Simulation summary

DFT (r2SCAN) gives a molybdenum atom occupying a gallium lattice site in ordered Ga₀.₈₇₅Al₀.₁₂₅As (space group F4̄3m) (atomically ordered alloy, substitution at the 4a Wyckoff site, 4 neighbouring As atoms, average site–As distance 2.46 Å) (remark: this charge state isn't settled) a Bader charge of the Mo atom in charge state 0 of 0.86 e.